Computed values

According to PBEsol, a random distribution of Ge on the Al sublattice of RuAl (space group Pm-3m) (12% of Al sites, equivalent to 6.1 per 100 total lattice sites) has a density of states at the Fermi level of 0.74 states/(eV atom).

At the r2SCAN on PBEsol geometries level, a random distribution of Cu on the Ni sublattice of NiSi (space group Pnma) (6% of Ni sites, equivalent to 3.1 per 100 total lattice sites) shows a density of states at the Fermi level of 0.26 states/(eV atom).